Within r²SCAN ΔSCF on r²SCAN+rVV10 geometries, an O atom (in OH; bonded to H, and to Si of the surface; donating an H bond to N) of reacted H2O (split into OH (on Si) and H (on N)) on clean (0001) surface of β-Si3N4 (adsorbate coverage of 0.67 per nm²) (remark: its lab check passed, but had no case like this; the surface is metastable, as it has a lower form; other products may be lower) is found to have an O 1s binding energy (referenced to the vacuum level of the adsorbate-free surface, calibrated to one measured line) of 537.04 eV.